First-principles data

CrO₄Sb (Cmmm, No. 65) | r2SCAN+U | computed minimum vertical gap between the valence and conduction bands 1.71 eV | bandgap calculated with spin–orbit coupling (SOC) 1.63 eV
Ba4O3 (R-3m) | r2SCAN, from the Fermi surface | mean free-carrier plasma frequency ωpl 2.37 eV
Fe₄Ge₄Ho₃(121) surface (Immm, No. 71) | r2SCAN | surface energy 1.36 J/m^2
AsIn₃Te₆ (P1̄, No. 2) | r2SCAN+rVV10 | cutoff MFP giving half of the total lattice thermal conductivity at 300 K by the BTE with the r2SCAN meta-GGA 19.2 nm | κL (avg., isotopically pure, 300 K, r2SCAN-BTE) 0.76 W/(m·K) | relative weight of four-phonon processes in the scattering of heat-conducting phonons at 300 K (r2SCAN Boltzmann transport) 7.4 % | maximum directional lattice thermal conductivity at 300 K from the Boltzmann transport equation with r2SCAN 1.19 W/(m·K)